RPBE//rev-vdW-DF2 gives the surface reaction Al(Me-amd)Cl(ads) → Al(Me-amd)(ads) + Cl(ads) on Al3Sc(111) with mixed Al/Sc termination (Me-amd: N,N'-dimethylacetamidinate) (remark: the top lies below the separated reactants or products) an ETS − EIS, with the adsorbed reactant as initial state of 0.15 eV.